Computed values

AuCuMg4Rh2 in R-3m, neutral V_Rh, 32-atom supercell, elemental reference states
functional: r2SCAN meta-GGA
defect formation energy: 0.87 eV

ZrWMo2S8 in P-6m2, Se substituting for S (site 1 of 4), 1 in 24
functional: r²SCAN+D3(BJ)
remark: doubtful: the cells may differ in a second way, such as a distortion that only some of them made, so their differences needn't come from the stated change
density of states within about 0.4 eV of the Fermi level: 0.124 states/eV per atom

RbIF in I4/mmm
functional: r2SCAN meta-GGA
volume: 30.5 Å³ per atom

HfMoSn2Se8, Bi substituting for Sn in a sheet, 1 in 6
functional: DFT (PBEsol)
remark: doubtful: a reported test of magnetic order or of stability may not show what is said of it
substitution energy: 0.27 eV